Simulation summary

At the DFT-r2SCAN level, a substitutional Sr impurity at the Ga site (Sr_Ga) in wurtzite GaN [P63mc, No. 186] (lowest formation energy configuration for each q) (remark: not checked against measurements) shows a relaxation volume of the defect with charge 0 of 15.4 Å³, a formation energy sensitivity to equibiaxial tensile strain in the (001) plane for the defect with charge 0, ∂E_form/∂ε of -323 meV/%, a lowest slope of formation energy vs. tensile strain among defect orientations, uniaxial stress along [100], charge 0 of -115 meV/% and a strain derivative of the defect formation energy for uniaxial stress along [100] (tensile strain positive), charge state 0, maximum over defect orientations of -96 meV/%.
According to DFT-r2SCAN, the V_Al–I complex in Al2Cu [I4/mcm, No. 140] (iodine with 4 Cu and 11 Al in its coordination shell) (remark: rough, from a coarse k-mesh) has a trace of the relaxation volume tensor of 16.6 Å³.
At the DFT-r2SCAN level, interstitial B (B_i) in 4H-CSi (in the lowest-energy configuration along its migration path) (remark: not checked against measurements) shows a relaxation volume for q = +1, EF at the VBM of 2.8 Å³ and a defect relaxation volume in charge state +1 at EF = E_CBM of 3.2 Å³.
According to DD-r2SCAN, the F–H complex (F_O–H_i) in ordered Hf0.5Zr0.5O2 [Pc, No. 7] (ordered alloy, ground-state structure in each charge state) (remark: the pair may not be bound; not checked against measurements) has a relaxation volume for q = +2, EF at the VBM of 2.6 Å³, a defect relaxation volume in charge state +2 at EF = E_CBM of 6.9 Å³, a dE_f/dε_∥ ((001) biaxial strain, tension positive, charge state +2, EF = E_VBM) of -50 meV/% and a dE_f/dε (uniaxial stress ∥ [100], tensile ε > 0, q = +2, EF = E_VBM) of -62 meV/%.
According to DFT-r2SCAN, the Mg–vacancy complex (Mg_Al–Vac_Al) in wurtzite AlN [P63mc, No. 186] (lowest formation energy configuration for each q) (remark: the spin is unsure; not checked against measurements) has a relaxation volume for q = -1, EF at the VBM of 8.6 Å³, a defect relaxation volume in charge state -1 at EF = E_CBM of 1.8 Å³, a dE_f/dε_∥ ((001) biaxial strain, tension positive, charge state -1, EF = E_VBM) of -294 meV/%, a strain derivative of the defect formation energy for uniaxial stress along [100] (tensile strain positive), charge state -1, EF at the VBM, minimum over defect orientations of -108 meV/% and a maximum strain derivative of the defect formation energy over orientations, uniaxial tension along [100], charge state -1, Fermi level at the VBM of -103 meV/%.
At the DFT-r2SCAN level, interstitial P (P_i) in O4SiZr [I41/amd, No. 141] (in the lowest-energy configuration along its migration path) (remark: a rival form or path lies close; not checked against measurements) shows a relaxation volume for q = -1, EF at the VBM of 16.0 Å³ and a defect relaxation volume in charge state -1 at EF = E_CBM of 11.6 Å³.
According to DFT-r2SCAN, interstitial H (H_i) in W [Pm-3n, No. 223] (another low-energy configuration, H with 4 neighboring W, 1.79 Å from the closest W site of the perfect crystal) (remark: rough, from a coarse k-mesh) has a trace of the relaxation volume tensor of 2.5 Å³.
According to DFT-HSE06, F on O's site next to F on O's site in alpha-Al2O3 [R-3c] (in its lowest form at each charge) (remark: not checked against measurements) has a relaxation volume for q = -2, EF at the VBM of 14.9 Å³, a defect relaxation volume in charge state -2 at EF = E_CBM of -1.5 Å³, a dE_f/dε_∥ ((001) biaxial strain, tension positive, charge state -2, EF = E_VBM) of -615 meV/%, a strain derivative of the defect formation energy for uniaxial stress along [100] (tensile strain positive), charge state -2, EF at the VBM, minimum over defect orientations of -289 meV/% and a maximum strain derivative of the defect formation energy over orientations, uniaxial tension along [100], charge state -2, Fermi level at the VBM of -120 meV/%.
According to DFT-HSE06, interstitial Co (Co_i) in C [Fd-3m, No. 227] (in the lowest-energy configuration along its migration path) (remark: a rival form or path lies close; the same calculation in r2SCAN missed its lab check) has a relaxation volume for q = +1, EF at the VBM of 13.6 Å³ and a defect relaxation volume in charge state +1 at EF = E_CBM of 14.5 Å³.
According to r2SCAN (VASP), Ge substituting for Sc at the (111) antiphase boundary in Al3Sc [Pm-3m, No. 221] (R = 1/2[1-10]) has a relaxation volume far from the fault of 1.2 Å³.
At the DFT-r2SCAN level, substitutional Ag (Ag_Ta) in Ta [Im-3m, No. 229] (remark: the same calculation in PBEsol missed its lab check) shows a trace of the relaxation volume tensor of -1.2 Å³, a rate of change of formation energy with (110) in-plane biaxial tensile strain of 14 meV/% and a ∂E_form/∂ε for [100] uniaxial loading with free lateral relaxation, tensile strain positive of 4 meV/%.
According to DFT-HSE06, interstitial F (F_i) in bixbyite In2O3 (in the lowest-energy configuration along its migration path) (remark: not checked against measurements) has a relaxation volume for q = -1, EF at the VBM of 6.8 Å³ and a defect relaxation volume in charge state -1 at EF = E_CBM of 0.9 Å³.
At the DFT-HSE06 level, interstitial O in monoclinic HfO2 [P21/c] (in its lowest form at each charge) (remark: not checked against measurements) shows a relaxation volume of the defect with charge 0 of 3.2 Å³, a formation energy sensitivity to equibiaxial tensile strain in the (001) plane for the defect with charge 0, ∂E_form/∂ε of -38 meV/% and a formation energy change per unit tensile strain under [100] uniaxial stress, defect charge 0 of -2 meV/%.
At the r2SCAN (VASP) level, Pd substituting for Au at the (111) coherent twin boundary in Au [Fm-3m, No. 225] shows a relaxation volume far from the fault of -2.6 Å³.
According to DFT-HSE06, the Zn–O complex (Zn_Si–O_i) in Si-I (lowest formation energy configuration for each q) (remark: the pair may not be bound) has a relaxation volume for q = -2, EF at the VBM of 13.1 Å³, a defect relaxation volume in charge state -2 at EF = E_CBM of 18.8 Å³, a lowest (most negative or least positive) strain derivative of the formation energy among defect orientations, (001) biaxial tension, charge state -2, Fermi level at the valence band maximum of -104 meV/%, a biaxial strain coefficient of the defect formation energy ((001) plane, tensile positive), highest value over all orientations, charge state -2, Fermi energy at the valence-band edge of -94 meV/%, a strain derivative of the defect formation energy for uniaxial stress along [110] (tensile strain positive), charge state -2, EF at the VBM, minimum over defect orientations of -97 meV/% and a maximum strain derivative of the defect formation energy over orientations, uniaxial tension along [110], charge state -2, Fermi level at the VBM of 0 meV/%.
According to DFT-r2SCAN, a substitutional P impurity at the Co site (P_Co) in B20 CoSi [P213, No. 198] (remark: not checked against measurements) has a trace of the relaxation volume tensor of 7.7 Å³, a lowest (most negative or least positive) strain derivative of the formation energy among defect orientations, (001) biaxial tension of -232 meV/%, a largest (most positive or least negative) strain derivative of the formation energy among defect orientations, (001) biaxial tension of -84 meV/%, a lowest slope of formation energy vs. tensile strain among defect orientations, uniaxial stress along [100] of -97 meV/% and a strain derivative of the defect formation energy for uniaxial stress along [100] (tensile strain positive), maximum over defect orientations of 9 meV/%.